compound & space group & case & theory & remark & phonon thermal conductivity at 300 K and a defect density of 1 × 10¹⁷ cm⁻³ [W/(m K)] & phonon thermal conductivity at 300 K and a defect density of 1 × 10¹⁸ cm⁻³ [W/(m K)] & lattice thermal conductivity (LTC) with 1 × 10^19 defects/cm^3 at T = 300 K [W/(m K)] & lattice thermal conductivity at 300 K for a defect concentration of 1 × 10²⁰ cm⁻³ [W/(m K)] \\
\hline
4H-SiC & P63mc & Te on C's site, 4H polytype, quasi-cubic (k) C site, charge +2, no free-carrier scattering, averaged over directions & HSE06 (partly with r2SCAN force constants) + T-matrix and Boltzmann transport & the same calculation in r2SCAN missed its lab check on dopants that give free carriers; the defect's scattering is probably a little low; from a small supercell, whose images affect the defect strongly & 464 & 425 & 315 & 145 \\